First-principles data

According to PBEsol, a single NbOBr2 sheet adopting the NbOI2 crystal structure (under +1% biaxial strain, homogeneous polarization switching with fixed lattice constants) (remark: not checked against measurements) has a switching barrier of 31.13 meV per 8-atom cell.
At the LDA level, an NbOI2-type monolayer of NbOCl2 (uniform polarization reversal at fixed lattice) (remark: not checked against measurements) shows a switching barrier of 2.68 meV per 8-atom cell.